First-principles data

Q: What does r²SCAN give for Cu on one Ir site paired with O displaced from the center of a second, vacant Ir site in Ir (Fm3̄m) (108-site supercell, pair separation 1.92 Å, lattice-site separation 2.72 Å, 2 common host neighbors, O coordinated by 2 Ir)?
A: The nearest O–Ir separation is 1.98 Å and the O off-site displacement is 1.23 Å.